[GGA-PBEsol] Ca3Pd2Ga2 (Pbcm), wavelength: 633, thickness: 10: minimum plasma frequency over polarization directions = 1.55 eV, intermediate principal plasma energy normalized to the largest = 0.70, power reflection coefficient at 633 nm = 67 %, localised surface plasmon Q factor (−ε1/ε2) for 633 nm light = 0.74, L* colour parameter = 85, a* = -3